Simulation summary

Calculations on B2CTe in R3m, no. 160 with PET-OMat-S (machine-learned potential) (remark: doubtful: it includes the strain energy of another functional's geometry) yield a formation energy from the elements of 0.74 eV/atom.

With PBEsol, we obtain for the AlNiRuTa(110) surface in P4mm, no. 99 (8.4 Å film) a work function Φ of 4.51 eV.

Calculations on the B20 rhodium monogermanide(001) surface in P213, no. 198 (9.7 Å film) with r2SCAN yield a surface energy per unit area of 1.28 J/m2.

In experiments on Sn3N4 (γ, spinel, Fd-3m), the density is 7.42 g/cm³. Calculations on β-tritin tetranitride with PBEsol yield a lattice constant a of 8.832 Å, a c lattice constant of 3.436 Å, a mass density of 5.897 g/cm^3, an average nearest-neighbour interatomic distance of 2.030 Å and a shortest interatomic contact of 2.025 Å.

Calculations on Au3CuIn2Ni6 in Pmm2, no. 25 with PBEsol (remark: doubtful: the cell and its end members may not have kept one structure) yield a mixing energy relative to Ni6CuIn5 and Ni6CuAu5 in the Pmm2 structure of -34.39 meV atom⁻¹.

Calculations on Al2As5In4P in P1, no. 1 with PBEsol+D3 yield a theoretical E_gap of 0.40 eV.

Measurements on Ag (Fm-3m) find a mean surface energy of 1.14 J/m² (crystal-vapor). Calculations on the 3C-metallic silver(111) surface (4.8 Å film) with MACE-MPA-0 (machine-learned potential) yield a surface energy per unit area of 0.70 J/m2.

Calculations on a 2D sheet of CuO2Sn in P4mm, no. 99 (2 layers) with PBE+D3(BJ) yield a work function Φ of 5.12 eV.

With PET-MAD-S 1.6 (machine-learned potential), we obtain for TiV2MoSi8 in Pmm2 a formation energy from the elements of -0.33 eV/atom.

Calculations on the (001) surface of rock-salt MgS in Fm-3m (15.5 Å film) with SCAN yield an E_vac − E_VBM of 5.77 eV.

With PBEsol, we obtain for MoAl5 in P6322 an electronic DOS in a window of about ±0.4 eV centered on the Fermi energy of 0.201 states/eV per atom.

Calculations on CoNiO3 in R3c with SevenNet-l3i5 (machine-learned potential) yield a V/N of 9.2 Å³/atom.

Calculations on a 2D sheet of indium(II) telluride in P63/mmc, no. 194 (3 layers) with LDA yield an electron affinity χ of 4.56 eV.

Calculations on a neutral Nb-on-Ta antisite (site 4 of 5) in Ta5NbN6 in Pm (24-atom cell, from the pure elements) with PET-OMat-S (machine-learned potential) yield a formation energy E_f of 0.27 eV.

With PBEsol, we obtain for RuCoGeSi in P21 a formation energy from the elements of -0.46 eV/atom.

Calculations on the wurtzite cadmium(II) selenide(10-10) surface (7.4 Å film) with PBE (remark: doubtful: it includes the strain energy of another functional's geometry) yield a surface energy per unit area of 0.23 J/m2.